First-principles data

r²SCAN predicts that tetragonal ZnCu4Zr5 (P4/mmm, No. 123) has a bulk resistivity times mean free path along the axis where the product is largest of 27.4 ×10⁻¹⁶ Ω m² and a degree of spin polarization of the current of -23 %.
r²SCAN predicts that orthorhombic Zn6Rh5Ni (Immm, No. 71) has a bulk resistivity times mean free path along the axis where the product is largest of 11.0 ×10⁻¹⁶ Ω m².
r²SCAN gives orthorhombic Co4Zr3Hf3 (Amm2, No. 38) a bulk resistivity times mean free path along the axis where the product is largest of 42.2 ×10⁻¹⁶ Ω m² and a degree of spin polarization of the current of -7 %.
r²SCAN gives monoclinic V4Ta2Ge3N3 (C2/c, No. 15) a bulk resistivity times mean free path along the axis where the product is largest of 31.9 ×10⁻¹⁶ Ω m².
r²SCAN predicts that tetragonal GaPd8 (I4/mmm, No. 139) has a bulk resistivity times mean free path along the axis where the product is largest of 7.90 ×10⁻¹⁶ Ω m².
r²SCAN gives orthorhombic AlGa5Ca6 (Cmmm, No. 65) a bulk resistivity times mean free path along the axis where the product is largest of 13.7 ×10⁻¹⁶ Ω m².
r²SCAN predicts that monoclinic RhZrSc3 (C2/m, No. 12) has a bulk resistivity times mean free path along the axis where the product is largest of 33.1 ×10⁻¹⁶ Ω m² and a degree of spin polarization of the current of 8 %.
r²SCAN gives La2CoIr4P3 (P-4m2) a bulk resistivity times mean free path along the axis where the product is largest of 64.6 ×10⁻¹⁶ Ω m² and a degree of spin polarization of the current of 35 %.
r²SCAN gives Mg2RhAu6 (C2/m) a bulk resistivity times mean free path along the axis where the product is largest of 14.4 ×10⁻¹⁶ Ω m².
r²SCAN gives trigonal Hf2N (P-3m1, No. 164) a bulk resistivity times mean free path along the axis where the product is largest of 12.2 ×10⁻¹⁶ Ω m².
r²SCAN predicts that tetragonal NbTiZr6 (I4/mmm, No. 139) has a bulk resistivity times mean free path along the axis where the product is largest of 21.3 ×10⁻¹⁶ Ω m².
r²SCAN predicts that monoclinic Y6Ge3SeS2 (C2/m, No. 12) has a bulk resistivity times mean free path along the axis where the product is largest of 73.7 ×10⁻¹⁶ Ω m².
r²SCAN gives NbCuSi (P4/nmm) a bulk resistivity times mean free path along the axis where the product is largest of 43.2 ×10⁻¹⁶ Ω m².
r²SCAN gives SrNiZn2 (Cmcm) a bulk resistivity times mean free path along the axis where the product is largest of 25.9 ×10⁻¹⁶ Ω m².
r²SCAN gives Zr4RhCu3 (R-3m) a bulk resistivity times mean free path along the axis where the product is largest of 15.5 ×10⁻¹⁶ Ω m².
r²SCAN gives tetragonal BiPt2Pd9 (P4/mmm, No. 123) a bulk resistivity times mean free path along the axis where the product is largest of 21.8 ×10⁻¹⁶ Ω m² and a degree of spin polarization of the current of -6 %.
r²SCAN gives hexagonal WZr2B6 (P6/mmm, No. 191) a bulk resistivity times mean free path along the axis where the product is largest of 9.58 ×10⁻¹⁶ Ω m² and a degree of spin polarization of the current of -14 %.
r²SCAN gives monoclinic RhGd2LiO6 (P2_1/c, No. 14) a bulk resistivity times mean free path along the axis where the product is largest of 238 ×10⁻¹⁶ Ω m² and a degree of spin polarization of the current of 100 %.
r²SCAN gives orthorhombic PaLaS3 (Pnma, No. 62) a bulk resistivity times mean free path along the axis where the product is largest of 926 ×10⁻¹⁶ Ω m².
r²SCAN gives ScNi2Sn3 (I4/mmm) a bulk resistivity times mean free path along the axis where the product is largest of 28.4 ×10⁻¹⁶ Ω m².
r²SCAN+rVV10 predicts that NdYb3S6 (P21/m) has a bulk resistivity times mean free path along the axis where the product is largest of 240 ×10⁻¹⁶ Ω m².
r²SCAN predicts that YCuSi (P63/mmc) has a bulk resistivity times mean free path along the axis where the product is largest of 33.7 ×10⁻¹⁶ Ω m².
r²SCAN gives orthorhombic Ir5RuNb2 (Pbam, No. 55) a bulk resistivity times mean free path along the axis where the product is largest of 12.5 ×10⁻¹⁶ Ω m².
r²SCAN+rVV10 predicts that BaAg2AsSe4 (I222) has a bulk resistivity times mean free path along the axis where the product is largest of 49.9 ×10⁻¹⁶ Ω m².
r²SCAN gives tetragonal RhW2 (I4/mmm, No. 139) a bulk resistivity times mean free path along the axis where the product is largest of 13.2 ×10⁻¹⁶ Ω m².
r²SCAN+rVV10 predicts that Sr2SnSb2 (P4/mbm) has a bulk resistivity times mean free path along the axis where the product is largest of 26.6 ×10⁻¹⁶ Ω m².
r²SCAN predicts that tetragonal CuNb4Si (P4/mcc, No. 124) has a bulk resistivity times mean free path along the axis where the product is largest of 20.7 ×10⁻¹⁶ Ω m².
r²SCAN predicts that orthorhombic Au3Pd2Ba3 (Cmcm, No. 63) has a bulk resistivity times mean free path along the axis where the product is largest of 67.2 ×10⁻¹⁶ Ω m².
r²SCAN predicts that monoclinic PtNiSi2 (P2_1/m, No. 11) has a bulk resistivity times mean free path along the axis where the product is largest of 16.9 ×10⁻¹⁶ Ω m².
r²SCAN predicts that PdCu2Au3In3 (P-62m) has a bulk resistivity times mean free path along the axis where the product is largest of 12.6 ×10⁻¹⁶ Ω m².
r²SCAN gives monoclinic Pd2Ni2Ti2ZrAs4 (Pm, No. 6) a bulk resistivity times mean free path along the axis where the product is largest of 221 ×10⁻¹⁶ Ω m².
r²SCAN predicts that orthorhombic Y5Ge6 (Cmmm, No. 65) has a bulk resistivity times mean free path along the axis where the product is largest of 57.8 ×10⁻¹⁶ Ω m².